{"formula": "Cr single atom on defective free-standing 1H-MoSe2 monolayer with a seven-atom vacancy (1 Mo + its 6 Se neighbours)", "case": "adatom at its adsorption site, supercell with 74 sheet atoms", "xc": "HSE06+rVV10 on r²SCAN+rVV10 geometries", "HOMO level, with the atom-side vacuum level as zero [eV]": -5.69, "lowest unoccupied molecular orbital (LUMO) energy with respect to the vacuum on the atom's side of the sheet [eV]": -5.16}
{"formula": "single Ag atom on freestanding monolayer 1H-WSe2 with an O_Se substitutional defect in the upper face", "case": "at the site where it settles coming from above, 81 atoms per repeat unit of the sheet", "xc": "HSE06+rVV10 on r²SCAN+rVV10 geometries", "HOMO level, with the atom-side vacuum level as zero [eV]": -4.39, "lowest unoccupied molecular orbital (LUMO) energy with respect to the vacuum on the atom's side of the sheet [eV]": -3.62}
{"formula": "isolated Cu atom on free-standing monolayer h-BN with a 55-77 Stone-Wales defect", "case": "at the site where it settles coming from above, 72 atoms per repeat unit of the sheet", "xc": "HSE06+rVV10 on r²SCAN+rVV10 geometries", "remark": "the atom heals the defect", "HOMO level, with the atom-side vacuum level as zero [eV]": -4.20, "lowest unoccupied molecular orbital (LUMO) energy with respect to the vacuum on the atom's side of the sheet [eV]": -2.70}
{"formula": "lone Sn adatom on a suspended h-BN sheet, one layer thick, with a tetravacancy of one N and its three neighbours, its 6 edge atoms each saturated with one H", "case": "adatom at its adsorption site, supercell with 74 sheet atoms", "xc": "r²SCAN+rVV10", "HOMO level, with the atom-side vacuum level as zero [eV]": -4.15, "lowest unoccupied molecular orbital (LUMO) energy with respect to the vacuum on the atom's side of the sheet [eV]": -2.35}
{"formula": "one Zn atom adsorbed on free-standing monolayer h-BN perforated by a six-atom (one-ring) hole", "case": "adatom at its adsorption site, supercell with 66 sheet atoms", "xc": "r²SCAN+rVV10", "HOMO level, with the atom-side vacuum level as zero [eV]": -4.51, "lowest unoccupied molecular orbital (LUMO) energy with respect to the vacuum on the atom's side of the sheet [eV]": -3.24}
{"formula": "one In atom on defect-free freestanding single-layer 1T-SnS2", "case": "adatom at its adsorption site, supercell with 48 sheet atoms", "xc": "r²SCAN+rVV10", "remark": "the spin state depends on the k-mesh", "HOMO level, with the atom-side vacuum level as zero [eV]": -4.96, "lowest unoccupied molecular orbital (LUMO) energy with respect to the vacuum on the atom's side of the sheet [eV]": -4.86}
{"formula": "single W adatom on suspended single-layer 1H-MoS2 containing one S vacancy in its upper face, at 6% biaxial tension", "case": "at the site where it settles coming from above, 80 atoms per repeat unit of the sheet", "xc": "HSE06+rVV10 on r²SCAN+rVV10 geometries", "HOMO level, with the atom-side vacuum level as zero [eV]": -5.96, "lowest unoccupied molecular orbital (LUMO) energy with respect to the vacuum on the atom's side of the sheet [eV]": -5.28}
{"formula": "one chromium atom on an unsupported 1H-WSe2 monolayer with a pair of selenium vacancies stacked directly above one another in the two faces", "case": "adatom at its adsorption site, supercell with 79 sheet atoms", "xc": "r²SCAN+rVV10", "HOMO level, with the atom-side vacuum level as zero [eV]": -4.60, "lowest unoccupied molecular orbital (LUMO) energy with respect to the vacuum on the atom's side of the sheet [eV]": -3.89}
{"formula": "single Ru atom on a freestanding h-BN monolayer with a tetravacancy made by removing one nitrogen atom and its three nearest neighbours", "case": "adatom at its adsorption site, supercell with 68 sheet atoms", "xc": "HSE06+rVV10 on r²SCAN+rVV10 geometries", "HOMO level, with the atom-side vacuum level as zero [eV]": -6.36, "lowest unoccupied molecular orbital (LUMO) energy with respect to the vacuum on the atom's side of the sheet [eV]": -5.11}
{"formula": "one Co atom on suspended single-layer 1T-PtSe2 with a closest-spaced pair of V_Se, one per face", "case": "adatom at its adsorption site, supercell with 46 sheet atoms", "xc": "HSE06+rVV10 on r²SCAN+rVV10 geometries", "HOMO level, with the atom-side vacuum level as zero [eV]": -5.48, "lowest unoccupied molecular orbital (LUMO) energy with respect to the vacuum on the atom's side of the sheet [eV]": -4.54}
{"formula": "single Sb atom on freestanding monolayer 1H-WSe2 with an O_Se substitutional defect in the upper face", "case": "at the site where it settles coming from above, 81 atoms per repeat unit of the sheet", "xc": "HSE06+rVV10 on r²SCAN+rVV10 geometries", "HOMO level, with the atom-side vacuum level as zero [eV]": -5.63, "lowest unoccupied molecular orbital (LUMO) energy with respect to the vacuum on the atom's side of the sheet [eV]": -3.60}
{"formula": "one Ir atom on free-standing monolayer 1H-WSe2 with two Se vacancies, one in each face and as close as they can be", "case": "where it lands, in a periodic sheet of 79 atoms", "xc": "r²SCAN+rVV10", "HOMO level, with the atom-side vacuum level as zero [eV]": -4.98, "lowest unoccupied molecular orbital (LUMO) energy with respect to the vacuum on the atom's side of the sheet [eV]": -4.37}
{"formula": "one Mn atom adsorbed on free-standing monolayer h-BN with a six-atom (one-ring) hole whose 6 rim atoms are each capped by one H", "case": "adatom at its adsorption site, supercell with 72 sheet atoms", "xc": "r²SCAN+rVV10", "HOMO level, with the atom-side vacuum level as zero [eV]": -4.54, "lowest unoccupied molecular orbital (LUMO) energy with respect to the vacuum on the atom's side of the sheet [eV]": -2.75}
{"formula": "one Y atom on defect-free freestanding single-layer 1T-HfSe2", "case": "adatom at its adsorption site, supercell with 48 sheet atoms", "xc": "r²SCAN+rVV10", "remark": "the spin state depends on the k-mesh", "HOMO level, with the atom-side vacuum level as zero [eV]": -4.09, "lowest unoccupied molecular orbital (LUMO) energy with respect to the vacuum on the atom's side of the sheet [eV]": -3.89}
{"formula": "one Na atom on free-standing monolayer 1T-SnS2 with two S vacancies, one in each face and as close as they can be", "case": "where it lands, in a periodic sheet of 46 atoms", "xc": "HSE06+rVV10 on r²SCAN+rVV10 geometries", "HOMO level, with the atom-side vacuum level as zero [eV]": -5.22, "lowest unoccupied molecular orbital (LUMO) energy with respect to the vacuum on the atom's side of the sheet [eV]": -4.48}
{"formula": "lone Ti adatom on a suspended 1T-PtSe2 sheet, one layer thick, with a single Pt vacancy", "case": "at the site where it settles coming from above, 47 atoms per repeat unit of the sheet", "xc": "r²SCAN+rVV10", "HOMO level, with the atom-side vacuum level as zero [eV]": -5.80, "lowest unoccupied molecular orbital (LUMO) energy with respect to the vacuum on the atom's side of the sheet [eV]": -4.54}
{"formula": "isolated Ir atom on a suspended pristine GaS monolayer", "case": "adatom at its adsorption site, supercell with 64 sheet atoms", "xc": "r²SCAN+rVV10", "HOMO level, with the atom-side vacuum level as zero [eV]": -5.81, "lowest unoccupied molecular orbital (LUMO) energy with respect to the vacuum on the atom's side of the sheet [eV]": -4.58}
{"formula": "one Sb atom on free-standing monolayer 1H-MoS2 with two neighbouring empty S columns", "case": "where it lands, in a periodic sheet of 77 atoms", "xc": "HSE06+rVV10 on r²SCAN+rVV10 geometries", "HOMO level, with the atom-side vacuum level as zero [eV]": -6.13, "lowest unoccupied molecular orbital (LUMO) energy with respect to the vacuum on the atom's side of the sheet [eV]": -5.42}
{"formula": "one Re atom on free-standing monolayer 1T-HfS2 with two S vacancies, one in each face and as close as they can be", "case": "where it lands, in a periodic sheet of 46 atoms", "xc": "r²SCAN+rVV10", "remark": "the spin state depends on the k-mesh", "HOMO level, with the atom-side vacuum level as zero [eV]": -5.14, "lowest unoccupied molecular orbital (LUMO) energy with respect to the vacuum on the atom's side of the sheet [eV]": -4.94}
{"formula": "one Ru adatom on free-standing 1L 1H-MoS2 with one substitutional Nb (Nb_Mo)", "case": "adatom at its adsorption site, supercell with 81 sheet atoms", "xc": "HSE06+rVV10 on r²SCAN+rVV10 geometries", "HOMO level, with the atom-side vacuum level as zero [eV]": -5.97, "lowest unoccupied molecular orbital (LUMO) energy with respect to the vacuum on the atom's side of the sheet [eV]": -4.16}
{"formula": "one Sc atom adsorbed on free-standing monolayer h-BN perforated by a six-atom (one-ring) hole", "case": "adatom at its adsorption site, supercell with 66 sheet atoms", "xc": "HSE06+rVV10 on r²SCAN+rVV10 geometries", "HOMO level, with the atom-side vacuum level as zero [eV]": -5.26, "lowest unoccupied molecular orbital (LUMO) energy with respect to the vacuum on the atom's side of the sheet [eV]": -2.97}
{"formula": "single Ca atom on a freestanding h-BN monolayer with a tetravacancy made by removing one nitrogen atom and its three nearest neighbours", "case": "adatom at its adsorption site, supercell with 68 sheet atoms", "xc": "r²SCAN+rVV10", "HOMO level, with the atom-side vacuum level as zero [eV]": -5.95, "lowest unoccupied molecular orbital (LUMO) energy with respect to the vacuum on the atom's side of the sheet [eV]": -5.54}
{"formula": "one iron atom on an unsupported 1H-WS2 monolayer with a pair of sulfur vacancies stacked directly above one another in the two faces", "case": "adatom at its adsorption site, supercell with 79 sheet atoms", "xc": "r²SCAN+rVV10", "HOMO level, with the atom-side vacuum level as zero [eV]": -4.74, "lowest unoccupied molecular orbital (LUMO) energy with respect to the vacuum on the atom's side of the sheet [eV]": -4.25}
{"formula": "isolated Ag atom on a suspended pristine InSe monolayer", "case": "adatom at its adsorption site, supercell with 64 sheet atoms", "xc": "r²SCAN+rVV10", "remark": "the spin state depends on the k-mesh", "HOMO level, with the atom-side vacuum level as zero [eV]": -4.32, "lowest unoccupied molecular orbital (LUMO) energy with respect to the vacuum on the atom's side of the sheet [eV]": -4.15}